Ti3Se4 (P63/m), neutral Ti vacancy, 28-atom cell; GFN1-xTB (tight binding) (remark: doubtful: it relaxed to a cell whose proportions differ from the given one's by over 8%); density of states within about 0.4 eV of the Fermi level: 2.019 states/eV per atom
Zn2Al5 (No. 12), neutral Al vacancy (V(Al)) (next to 10 Al and 2 Zn), 35-atom simulation cell; GGA-PBE; density of states within about 0.4 eV of the Fermi level: 0.385 states/eV per atom
face-centered cubic platinum, neutral interstitial H atom (H(i)), 27-atom simulation cell; vdW-DF-cx (remark: doubtful: the result may have an error that comes from the set-up or the analysis); density of states within about 0.4 eV of the Fermi level: 1.409 states/eV per atom
AgTe3 (No. 229); LDA (remark: doubtful); density of states within about 0.4 eV of the Fermi level: 0.520 states/eV per atom
titanium monosilicide (TiSi) (No. 65), Ge atom occupying a Si lattice site (Ge(Si)), doped with 6.25% germanium and biaxially strained by +1.2% in the (100) plane; GGA-PBE; density of states within about 0.4 eV of the Fermi level: 0.591 states/eV per atom
TiTaSi4 (No. 22); TPSS; density of states within about 0.4 eV of the Fermi level: 0.272 states/eV per atom
V3WC4 (No. 221); r²SCAN; density of states within about 0.4 eV of the Fermi level: 0.514 states/eV per atom
Sr2RuHfO6 (No. 87), F atom occupying an O lattice site (F(O)) (4-fold site), with 8.33% fluorine; LDA (remark: doubtful: the average over energy may be far from the value at the Fermi level itself, and can even change the other way); density of states within about 0.4 eV of the Fermi level: 0.366 states/eV per atom; spin polarisation near the Fermi level: -49.44 %
nickel (Ni) (No. 139), +1.5% biaxial strain in the (001) plane; LDA; density of states within about 0.4 eV of the Fermi level: 1.648 states/eV per atom; spin polarisation near the Fermi level: -63.27 %; largest spin moment on one atom: 0.652 μB; vs lab value: unstrained Ni (fcc, Fm-3m): ordered moment 0.6 μB (for Ni, 0 K, neutron diffraction)
TaMoS2Se2 (No. 187); GGA-PBEsol; density of states within about 0.4 eV of the Fermi level: 0.441 states/eV per atom
In2PSb (No. 160); GGA-PBE; density of states within about 0.4 eV of the Fermi level: 0.085 states/eV per atom
Zr2SnMoTe8 (P2/m); vdW-DF (remark: not the ground state); density of states within about 0.4 eV of the Fermi level: 0.537 states/eV per atom; spin polarisation near the Fermi level: 14.90 %; largest spin moment on one atom: 0.767 μB
Si2CGe (No. 156), neutral interstitial H atom (H(i)), 36-atom simulation cell; GGA-PBE; density of states within about 0.4 eV of the Fermi level: 0.184 states/eV per atom
Mo3AlC2 MAX phase; r²SCAN; density of states within about 0.4 eV of the Fermi level: 0.710 states/eV per atom
LaPd2As2 (I4/mmm), neutral Pd-on-La antisite, 25-atom cell; GGA-PBEsol; density of states within about 0.4 eV of the Fermi level: 0.423 states/eV per atom
ZrMoPt4Si6 (No. 6), neutral Pt vacancy (V(Pt)) (site 1 of 4), 24-atom simulation cell; LDA; density of states within about 0.4 eV of the Fermi level: 0.319 states/eV per atom